Simulation summary

With r2SCAN+U+rVV10, we obtain for vanadyl molybdate in Cm, No. 8 a mean atoms-in-molecules (AIM) charge on V of 2.29 e, a mean atoms-in-molecules (AIM) charge on Mo of 2.72 e and a mean atoms-in-molecules (AIM) charge on O of -1.00 e.